Computed values

A Ga atom (neighbours O at 1.86, 1.87, 1.88 and 1.88 Å; nearest metal Ga at 2.68 Å; 2.51 Å from the defect) at an O vacancy (charge +2; the missing O was bonded to 2 Ga and 1 Zn; nearest metals Ga at 2.5 Å, Ga at 2.9 Å, Zn at 3.0 Å, Ga at 3.6 Å and In at 3.8 Å) in reduced-density amorphous InGaZnO$_4$ (ρ = 4.75 g cm⁻³) was studied in LAK on r2SCAN geometries (remark: such values missed their lab check; a learned potential made the glass), where its gallium-71 quadrupolar coupling C_Q equals 47.0 MHz and its EFG tensor asymmetry equals 0.11.